crystal & space group & case & theory & result \\
\hline
triclinic Sr₂B₂S₅ & P1 & - & r2SCAN+rVV10 shifted to the HSE06 gap & E_onset (direct absorption, α = 1/μm) 3.72 eV; calculated excess of the optical onset over the energy gap 0.07 eV; E_onset (direct absorption, α = 10/μm) 4.12 eV; coefficient of direct absorption for 589 nm light 0.00 per μm; maximum theoretical PV efficiency for a 0.5-micrometer-thick absorber (direct absorption only) 0.4 % \\
triclinic C₁₆H₁₂N₂O & P1 & - & r2SCAN+rVV10 & formation energy 0.01 eV atom⁻¹ \\
tetragonal Cu₅AuZn₄ & P4/mmm & - & DFT (r2SCAN) & mean Bader basin volume V_Bader of Cu 12.3 Å³; mean Bader basin volume V_Bader of Au 18.3 Å³; mean Bader basin volume V_Bader of Zn 12.2 Å³ \\
triclinic Ca₄ZrTi₃Si₄O₂₀ & P1̄ & - & hybrid DFT (HSE06) & calculated band gap E_g 4.66 eV \\
triclinic C₉H₁₂O₄ & P1̄ & - & r2SCAN+rVV10 & splitting of the top two valence bands 0.38 eV \\
KGeBr3 & P21/m & - & r2SCAN+rVV10 & occupied Br 4p band centre relative to the VBM -1.82 eV \\
tetragonal CaZrP & P4/nmm & - & DFT (r2SCAN) & ε″ (interband, 0.5 eV) 0.49; ε″ (interband, 0.75 eV) 7.3; ε″ (interband, 1 eV) 12; ε″ (interband, 1.25 eV) 14; ε″ (interband, 1.5 eV) 14; ε″ (interband, 2 eV) 9.2 \\
tetragonal Ba₂Pt₄CuSn₃ & P4̄m2 & 119Sn Mössbauer spectrum & DFT (r2SCAN) & mean isomer shift δ with respect to CaSnO₃ or SnO₂ 1.79 mm/s \\
cubic MgMnCr₄Se₈ & F4̄3m & - & r2SCAN + SOC & local orbital moment on Mn for spin quantisation along the a axis 0.009 Bohr magnetons; local orbital moment on Cr for spin quantisation along the a axis -0.004 Bohr magnetons \\
monoclinic Ba₆As₂I₃Cl & C2/m & - & r2SCAN+rVV10 & zz component of the As electric-field-gradient tensor in its principal axis system 1.58 ×10²¹ V/m²; As-site field-gradient asymmetry parameter 0.00; magnitude of C_Q(As) 11.9 MHz; highest zero-field quadrupole resonance frequency of the As nuclei 5.94 MHz; zz component of the Cl electric-field-gradient tensor in its principal axis system 0.42 ×10²¹ V/m²; Cl-site field-gradient asymmetry parameter 0.01 \\
monoclinic Pd₆Cu₂Sn & C2/m & - & DFT (r2SCAN) & unscreened plasma energy of the conduction electrons 4.36 eV; lowest principal unscreened plasma frequency 3.72 eV; −Re(ε)/Im(ε) at a wavelength of 633 nm 0.57; solar-weighted absorptance of an optically thick sample 32 %; fraction of daylight transmitted by a 10-nm-thick film 24 %; width of the energy range where the principal components of Re ε differ in sign 0.00 eV \\
tetragonal Sr₂MgNi₃Ge₄ & P4̄m2 & - & DFT (r2SCAN) & n(Ni 3d) per atom summed over filled states 8.9; normalized first moment of the occupied Ni 3d projected density of states about E_F -1.78 eV; n(Ge 4s) per atom summed over filled states 1.6; normalized first moment of the occupied Ge 4s projected density of states about E_F -8.52 eV; n(Ge 4p) per atom summed over filled states 3.4; normalized first moment of the occupied Ge 4p projected density of states about E_F -2.61 eV \\